DFT results

1. hydroxylated (-111) surface of monoclinic HfO<sub>2</sub> with terminal and bridging OH coverages of 2.3 and 2.3 nm⁻², respectively, tetrakis(dimethylamido)hafnium adsorbed on a full inhibitor layer of aniline (bound by aniline + OH* → C6H6N* + H2O; 4.6 per nm²), less one molecule per cell,, 1.31 nm² cell: transition-state theory on optB88-vdW//r2SCAN+rVV10 (remark: not checked against measurements; with estimated vibrations) Arrhenius desorption activation energy of the intact molecule at 250 °C 0.84 eV, log10 of the molecular desorption rate constant in s⁻¹ at 150 °C 9.1, log10 of the molecular desorption rate constant in s⁻¹ at 250 °C 11.0, log10 of the molecular desorption rate constant in s⁻¹ at 350 °C 12.3
2. pristine TiN(100), RuO4 adsorbed on a full inhibitor layer of 2,2,6,6-tetramethyl-3,5-heptanedione (enol) (bound by Hthd → C11H19O2* + ½ H2; 1.7 per nm²), 1.78 nm² cell: transition-state theory on optB88-vdW//r2SCAN+rVV10 (remark: not checked against measurements; its electronic state is in doubt; with estimated vibrations) Arrhenius desorption activation energy of the intact molecule at 250 °C 6.09 eV, log10 of the molecular desorption rate constant in s⁻¹ at 150 °C -54.7, log10 of the molecular desorption rate constant in s⁻¹ at 250 °C -40.8, log10 of the molecular desorption rate constant in s⁻¹ at 350 °C -31.4
3. bare Cu(111) slab, tricarbonyl(trimethylenemethane)ruthenium adsorbed on a full inhibitor layer of 1-hexene (bound by BuCHCH2 → C6H11* + ½ H2; 2.7 per nm²), less one molecule per cell,, 1.48 nm² cell: transition-state theory on optB88-vdW//r2SCAN+rVV10 (remark: not checked against measurements; the inhibitors move aside, over an unknown barrier; with estimated vibrations) Arrhenius desorption activation energy of the intact molecule at 250 °C 0.55 eV, log10 of the molecular desorption rate constant in s⁻¹ at 150 °C 11.5, log10 of the molecular desorption rate constant in s⁻¹ at 250 °C 12.8
4. bare Ru(0001), HfI4 adsorbed on a full inhibitor layer of bis(dimethylamino)dimethylsilane (bound by SiMe2(NMe2)2 → SiC6H17N2* + ½ H2; 1.9 per nm²), less one molecule per cell,, 1.57 nm² cell: transition-state theory on r2SCAN+rVV10 (remark: not checked against measurements; with estimated vibrations) Arrhenius desorption activation energy of the intact molecule at 250 °C 4.36 eV, log10(A<sub>des</sub> / s⁻¹) for molecular desorption at 250 °C 18.5, log10 of the molecular desorption rate constant in s⁻¹ at 150 °C -33.5, log10 of the molecular desorption rate constant in s⁻¹ at 250 °C -23.5, log10 of the molecular desorption rate constant in s⁻¹ at 350 °C -16.8
5. bare W(110) slab, MoCl5 adsorbed on a full inhibitor layer of 1,2-ethanedithiol (bound by ethanedithiol → C2H5S2* + ½ H2; 3.4 per nm²), less one molecule per cell,, 1.48 nm² cell: transition-state theory on r2SCAN+rVV10 (remark: not checked against measurements; the inhibitors move aside, over an unknown barrier; with estimated vibrations) Arrhenius desorption activation energy of the intact molecule at 400 °C 5.63 eV, log10(A<sub>des</sub> / s⁻¹) for molecular desorption at 400 °C 18.7, log10 of the molecular desorption rate constant in s⁻¹ at 250 °C -35.5, log10 of the molecular desorption rate constant in s⁻¹ at 400 °C -23.4, log10 of the molecular desorption rate constant in s⁻¹ at 550 °C -15.8
6. bare W<sub>2</sub>N(001) with the tetragonal β-Mo<sub>2</sub>N structure, bis(ethylcyclopentadienyl)ruthenium adsorbed, 1.46 nm² cell: transition-state theory on r2SCAN+rVV10 (remark: not checked against measurements; crowded by its periodic images; the adsorbed molecule has a nearly broken bond; the slab has a lower form) Arrhenius desorption activation energy of the intact molecule at 250 °C 4.60 eV, log10(A<sub>des</sub> / s⁻¹) for molecular desorption at 250 °C 19.7, log10 of the molecular desorption rate constant in s⁻¹ at 150 °C -35.0, log10 of the molecular desorption rate constant in s⁻¹ at 250 °C -24.5, log10 of the molecular desorption rate constant in s⁻¹ at 350 °C -17.4, log10 of the molecular desorption rate constant in s⁻¹ at 450 °C -12.4
7. α-cristobalite SiO2(101) with 4.9 OCH3 per nm², RuO4 adsorbed, 1.63 nm² cell: transition-state theory on r2SCAN+rVV10 (remark: not checked against measurements) Arrhenius desorption activation energy of the intact molecule at 250 °C 0.40 eV, log10(A<sub>des</sub> / s⁻¹) for molecular desorption at 250 °C 15.4, log10 of the molecular desorption rate constant in s⁻¹ at 150 °C 10.6, log10 of the molecular desorption rate constant in s⁻¹ at 250 °C 11.6, log10 of the molecular desorption rate constant in s⁻¹ at 350 °C 12.2, log10 of the molecular desorption rate constant in s⁻¹ at 450 °C 12.6
8. amorphous Si<sub>3</sub>N<sub>4</sub> film surface with NH<sub>2</sub> and NH site densities of 4.3 and 4.3 nm⁻², respectively, HfCl4 adsorbed on a full inhibitor layer of pinacolborane (bound by HBpin + H* → BC6H12O2* + H2; 1.7 per nm²), 1.16 nm² cell: transition-state theory on optB88-vdW//r2SCAN+rVV10 (remark: not checked against measurements; one patch of a glass that a learned potential made; the slab has a lower form; with estimated vibrations) Arrhenius desorption activation energy of the intact molecule at 250 °C 1.64 eV, log10 of the molecular desorption rate constant in s⁻¹ at 150 °C -1.2, log10 of the molecular desorption rate constant in s⁻¹ at 250 °C 2.5, log10 of the molecular desorption rate constant in s⁻¹ at 350 °C 5.1
9. bare Mo(110) slab, MoOF4 adsorbed on a full inhibitor layer of acetic acid (bound by AcOH → C2H3O* + O* + ½ H2; 3.9 per nm²), 1.54 nm² cell: transition-state theory on r2SCAN+rVV10 (remark: not checked against measurements; with estimated vibrations) Arrhenius desorption activation energy of the intact molecule at 400 °C 1.87 eV, log10 of the molecular desorption rate constant in s⁻¹ at 250 °C -0.8, log10 of the molecular desorption rate constant in s⁻¹ at 400 °C 3.2, log10 of the molecular desorption rate constant in s⁻¹ at 550 °C 5.7
10. bare Rh(111) slab, tricarbonyl(trimethylenemethane)ruthenium adsorbed on a full inhibitor layer of aniline (bound by aniline → C6H6N* + ½ H2; 3.0 per nm²), less one molecule per cell,, 0.99 nm² cell: transition-state theory on r2SCAN+rVV10 (remark: not checked against measurements; r2SCAN+rVV10's magnetism here may be an artefact; with estimated vibrations) Arrhenius desorption activation energy of the intact molecule at 250 °C 0.72 eV, log10(A<sub>des</sub> / s⁻¹) for molecular desorption at 250 °C 17.6, log10 of the molecular desorption rate constant in s⁻¹ at 150 °C 8.9, log10 of the molecular desorption rate constant in s⁻¹ at 250 °C 10.6, log10 of the molecular desorption rate constant in s⁻¹ at 350 °C 11.7
11. hydroxylated monoclinic ZrO<sub>2</sub>(-111) facet bearing 4.5 bridging OH groups per square nanometer, (1,3-cyclohexadiene)(p-cymene)ruthenium adsorbed, 1.33 nm² cell: transition-state theory on ωB97M-V//r2SCAN+rVV10 (remark: not checked against measurements) Arrhenius desorption activation energy of the intact molecule at 250 °C 1.24 eV, log10 of the molecular desorption rate constant in s⁻¹ at 150 °C 4.0, log10 of the molecular desorption rate constant in s⁻¹ at 250 °C 6.9, log10 of the molecular desorption rate constant in s⁻¹ at 350 °C 8.8, log10 of the molecular desorption rate constant in s⁻¹ at 450 °C 10.1
12. a-Al<sub>2</sub>O<sub>3</sub> with an OH site density of 7.2 sites/nm², MoO2Cl2 adsorbed on a full inhibitor layer of butylsilane (bound by SiH3(nBu) + H* → SiC4H11* + H2; 2.7 per nm²), less one molecule per cell,, 1.11 nm² cell: transition-state theory on ωB97M-V//r2SCAN+rVV10 (remark: not checked against measurements; one patch of a glass that a learned potential made; the slab has a lower form; with estimated vibrations) Arrhenius desorption activation energy of the intact molecule at 400 °C 0.74 eV, log10 of the molecular desorption rate constant in s⁻¹ at 250 °C 11.1, log10 of the molecular desorption rate constant in s⁻¹ at 400 °C 12.7
13. native cobalt oxide, modelled as wurtzite CoO(0001) with 5.7 bridging OH/nm², MoCl5 adsorbed on a full inhibitor layer of butylphosphonic acid (bound by BuPO3H2 → PC4H10O3* + H*; 2.8 per nm²), 1.40 nm² cell: transition-state theory on rev-vdW-DF2//r2SCAN+rVV10 (remark: not checked against measurements; this method nearly closes the oxide's gap; with estimated vibrations) Arrhenius desorption activation energy of the intact molecule at 400 °C 1.60 eV, log10 of the molecular desorption rate constant in s⁻¹ at 250 °C 2.0, log10 of the molecular desorption rate constant in s⁻¹ at 400 °C 5.5, log10 of the molecular desorption rate constant in s⁻¹ at 550 °C 7.7
14. disordered RuO<sub>2</sub>/Ru(0001) with 3.8 OH nm⁻², a stand-in for ruthenium's native oxide, bis(ethylcyclopentadienyl)ruthenium adsorbed on a full inhibitor layer of butanethiol (bound by BuSH + OH* → C4H9S* + H2O; 3.8 per nm²), less one molecule per cell,, 1.57 nm² cell: transition-state theory on r2SCAN+rVV10 (remark: not checked against measurements; its electronic state is in doubt; one patch of a glass that a learned potential made; the reference layer relaxed to a lower form; with estimated vibrations) Arrhenius desorption activation energy of the intact molecule at 250 °C 0.80 eV, log10(A<sub>des</sub> / s⁻¹) for molecular desorption at 250 °C 18.2, log10 of the molecular desorption rate constant in s⁻¹ at 150 °C 8.7, log10 of the molecular desorption rate constant in s⁻¹ at 250 °C 10.5, log10 of the molecular desorption rate constant in s⁻¹ at 350 °C 11.8
15. bare WC(0001) with W termination, MoO2Cl2 adsorbed on a full inhibitor layer of (dimethylamino)trimethylsilane (bound by SiMe3(NMe2) → SiC4H12N* + CH3*; 1.1 per nm²), 0.88 nm² cell: transition-state theory on rev-vdW-DF2//r2SCAN+rVV10 (remark: not checked against measurements; with estimated vibrations) Arrhenius desorption activation energy of the intact molecule at 400 °C 3.39 eV, log10 of the molecular desorption rate constant in s⁻¹ at 250 °C -14.3, log10 of the molecular desorption rate constant in s⁻¹ at 400 °C -7.0, log10 of the molecular desorption rate constant in s⁻¹ at 550 °C -2.4
16. bare NiSi(010) slab cut from the Pnma cell with b as its shortest edge, tetrakis(dimethylamido)hafnium adsorbed, 1.13 nm² cell: transition-state theory on r2SCAN+rVV10 (remark: not checked against measurements; crowded by its periodic images; the slab has a lower form) Arrhenius desorption activation energy of the intact molecule at 250 °C 3.50 eV, log10(A<sub>des</sub> / s⁻¹) for molecular desorption at 250 °C 24.5, log10 of the molecular desorption rate constant in s⁻¹ at 150 °C -17.2, log10 of the molecular desorption rate constant in s⁻¹ at 250 °C -9.2, log10 of the molecular desorption rate constant in s⁻¹ at 350 °C -3.8, log10 of the molecular desorption rate constant in s⁻¹ at 450 °C 0.1
17. Si(100)-(2×1), with one NH2 and one H on each dimer, and every NH2 on the same side of the row, MoCl5 adsorbed on a full inhibitor layer of butanethiol (bound by BuSH + NH2* → C4H9S* + NH3; 3.4 per nm²), less one molecule per cell,, 1.18 nm² cell: transition-state theory on HSE06-D3(BJ)//r2SCAN+rVV10 (remark: not checked against measurements; with estimated vibrations) Arrhenius desorption activation energy of the intact molecule at 400 °C 1.14 eV, log10 of the molecular desorption rate constant in s⁻¹ at 250 °C 6.7, log10 of the molecular desorption rate constant in s⁻¹ at 400 °C 9.1, log10 of the molecular desorption rate constant in s⁻¹ at 550 °C 10.7